Computed values

| crystal | symmetry | system | theory | computed VBM–CBM gap [eV] |
|---|---|---|---|---|
| Hf$_3$Ga | No. 223 | - | DFT-PBEsol | 0.00 |
| CuAg | No. 187 | - | DFT (LDA) | 0.00 |
| MgTi$_2$O$_4$ spinel | No. 227 | +2% biaxial strain in the (110) plane | r²SCAN+rVV10 | 0.00 |
| Zn$_2$As$_3$Br | No. 15 | - | DFT-r2SCAN | 1.58 |
| TaNbWMo | I4/mmm | -1.5% biaxial strain in the (001) plane, other dimensions held | DFT-HSE06 | 0.00 |
| ZrTiLiIn | P4mm | - | rSCAN | 0.00 |
| TiTaSi$_2$ | No. 10 | - | DFT-r2SCAN | 0.00 |
| Ca$_2$AuPd | No. 123 | - | HSE12s | 0.00 |
| Nb$_2$Ga | No. 189 | - | DFT-HSE06 | 0.00 |
| GaSb$_3$As$_4$ | No. 164 | on the lattice of GaAl3As4 | DFT-HSE06 | 0.00 |
| Ba$_2$SrCaO$_8$ | No. 71 | - | DD-RSH-CAM | 6.43 |
| ZrCu$_2$Ga | No. 225 | -0.75% uniaxial strain along [111] | HISS+SOC | 0.00 |